When NaMoO$_2$(AsO$_4$) in Pca2$_1$, #29 is calculated with r²SCAN, the static dielectric constant is 10.7.
When ZrSn6F16 in C2/c is calculated with r2SCAN+rVV10, the static dielectric constant is 20.0.
We ran r²SCAN on La2Sn2O7 in Fd-3m and found that its static dielectric constant is 16.7.
When BiAsO4 in I41/a is calculated with HSE06, the static dielectric constant is 38.2.
We ran r²SCAN on LiCdGaF$_6$ in P312, #149 and found that its static dielectric constant is 6.7.
We ran r2SCAN+rVV10 on LiSrN in Pnma and found that its static dielectric constant is 13.0.
We ran r²SCAN on CaMgZr$_2$N$_4$ in R3m, #160 and found that its static dielectric constant is 38.4.
We ran r²SCAN on KNa2B3O6 in P21/c and found that its static dielectric constant is 6.6.
We ran r²SCAN on RbBr3 in R-3m and found that its static dielectric constant is 9.5.
When BiScO3 in R3m is calculated with r²SCAN, the static dielectric constant is 15.3.
We ran r2SCAN+rVV10 on TlAuCl$_4$ in C2/c, #15 and found that its static dielectric constant is 10.2.
When CuAl3As2Se2 in P-4m2 is calculated with r²SCAN, the static dielectric constant is 9.6.
When ScSF in C2/m, #12 is calculated with r2SCAN+D4, the static dielectric constant is 15.4.
When NaAlSe$_2$ in I$\bar{4}$2d, #122 is calculated with r2SCAN+rVV10, the static dielectric constant is 7.7.
When Ba$_3$WO$_5$Cl$_2$ in Amm2, #38 is calculated with r2SCAN+rVV10, the static dielectric constant is 11.4.
When TlLu(SO$_4$)$_2$ in R$\bar{3}$, #148 is calculated with r2SCAN+rVV10, the static dielectric constant is 9.2.
We ran r²SCAN on KBiO$_2$ in Cm, #8 and found that its static dielectric constant is 33.3.
When Na6CdTe4 in P63mc is calculated with r2SCAN+rVV10, the static dielectric constant is 9.5.
When KTaF6 in P42/mcm is calculated with r²SCAN, the static dielectric constant is 7.3.
When RuOs$_3$Si$_4$ in R3, #146 is calculated with r²SCAN, the static dielectric constant is 36.4.
We ran r²SCAN on TlRaLaF$_6$ in I4mm, #107 and found that its static dielectric constant is 10.9.
When Cs$_2$CaF$_4$ in I4/mmm, #139 is calculated with r²SCAN, the static dielectric constant is 8.3.
When Nb$_2$BP$_2$O$_{10}$(PO$_4$) in P1, #1 is calculated with r²SCAN, the static dielectric constant is 6.7.
When SiO2 in I-42d is calculated with r2SCAN+rVV10, the static dielectric constant is 3.8. In experiments on SiO2 (amorphous, silica glass), the static permittivity is 3.8 (298 K).